Calculated properties

compound  symmetry  system  theory  remark  result
the reaction Mo(N(CH3)2)4* → Mo(N(CH3)2)3* + N(CH3)2* on Mo(321)  -  -  harmonic transition-state theory on optB88-vdW//rev-vdW-DF2  the same calculation in rev-vdW-DF2 missed its lab check on barriers; no saddle, as the path falls straight to the products  log10 of the forward rate constant in s⁻¹ (200 °C) 11.6; log10 of the forward rate constant in s⁻¹ (300 °C) 11.8; log10 of the forward rate constant in s⁻¹ (400 °C) 11.9; log10 of the backward rate constant in s⁻¹ (300 °C, per site at unit coverages) -8.0; log10 of the reaction probability per collision from the gas (300 °C) 0.0
the gas-phase protolysis SiCl(CH3)3 + HCl → SiCl2(CH3)2 + CH4  -  -  ωB97X-D3(BJ)  -  Si-Cl distance (new bond in the first product) 2.06 Å; Si-Cl Mayer bond order (new bond in the first product) 1.15; Hirshfeld charge on the Si in the first product 0.38 e; H-C distance (new bond in the second product) 1.10 Å; H-C Mayer bond order (new bond in the second product) 1.00
Ta(CH3O)2(NH3)* decomposition to Ta(CH3O)(NH3)* and CH3O* over the N-terminated (10-11) facet of epsilon-TaN  -  -  rev-vdW-DF2  -  Ta-O distance in the transition state (breaking bond) 3.20 Å; magnitude of the transition state's imaginary frequency (rigid slab) 70 cm-1; net Bader charge on the adsorbate in the transition state 0.29 e; zero-point correction to the forward barrier -0.04 eV
α′-Ag3In  -  (110)-oriented single crystal, current in the (110) plane at 90° to [001], completely diffuse boundary scattering at the surfaces  r2SCAN + a Boltzmann size-effect model  not checked against measurements; its bulk resistivity comes from a calculation that missed its lab check  square-wire resistivity at 295 K (5 nm wide) 22.4 μΩ cm; square-wire resistivity at 295 K (10 nm wide) 14.2 μΩ cm; square-wire resistivity at 295 K (20 nm wide) 9.92 μΩ cm
gas-phase dissociative electron attachment e⁻ + PhCHO → Ph + HCO⁻  -  parent molecule: benzaldehyde  B2GP-PLYP-D3(BJ)//ωB97X-D3(BJ)  not checked against measurements  thermochemical threshold energy at 0 K 4.00 eV
InGaZnO4 (amorphous)  -  O atom (neighbours Ga at 1.87 Å (which has 4 O), Ga at 1.90 Å (4 O), In at 2.13 Å (5 O); 2.42 Å from the defect) at an O vacancy (charge +2; the missing O was bonded to 3 In and 1 Ga; nearest metals In at 2.2 Å, Ga at 2.4 Å, In at 2.4 Å, In at 2.6 Å and Ga at 3.4 Å)  r2SCAN  such values missed their lab check; a learned potential made the glass  quadrupole coupling C_Q of ¹⁷O 6.93 MHz; field-gradient asymmetry η 0.19
non-polar Pbcn phase of Hf0.5Zr0.5O2 with 3.12% of the cations replaced by Gd and 3.12% by Ta  -  unstressed, disorder represented by a single Hf15Zr15GdTaO64 quasirandom cell  r2SCAN+rVV10  not checked against measurements  shortest edge of the pseudocubic cell 4.968 Å; middle edge of the pseudocubic cell 5.204 Å; longest edge of the pseudocubic cell 5.682 Å
β-phase Si3N4(10-10) with 4.5 NH2 and 4.5 NH per square nanometre and HCl adsorbed on it  -  molecular adsorption, coverage 0.76 nm⁻²  RPA@PBEsol//r2SCAN+rVV10  not checked against measurements; at best metastable, as a reacted form is lower in r2SCAN+rVV10  adsorption energy (negative if bound) -0.13 eV
amorphous SiO2 with 4.1 OH per nm²  -  reaction O-H* + MoOCl4 → O-MoOCl3* + HCl, 1.45 nm² cell, gas at 10 Pa  transition-state theory on rev-vdW-DF2//r2SCAN+rVV10  this method missed its lab check on sticking probabilities; one patch of a glass that a learned potential made; the slab has a lower form  log10 of the net rate per site in s⁻¹, ignoring competing reactions (150 °C) 2.4; log10 of the net rate per site in s⁻¹, ignoring competing reactions (250 °C) 1.9; log10 of the net rate per site in s⁻¹, ignoring competing reactions (350 °C) 1.4; log10 of the net rate per site in s⁻¹, ignoring competing reactions (450 °C) 1.1
gaseous Ir(MeCp)(chd)  -  chd: 1,3-cyclohexadiene  ωB97M-V//PBE0-D3(BJ)  -  ground-state spin multiplicity 1
Ni3Si  Pm-3m  -  r2SCAN  not checked against measurements  product ρλ of resistivity and mean free path (constant mean free path) 24.1 ×10⁻¹⁶ Ω m²
cobalt disilicide  Fm-3m, cubic  Si-site Li, chemical potentials bounded by the elemental phases or spontaneous vacancy formation, competing compounds not considered  PBEsol on r2SCAN geometries  not checked against measurements  solution energy (Co-rich, Li from bulk Li) 0.83 eV; solution energy (Si-rich, Li from bulk Li) 1.70 eV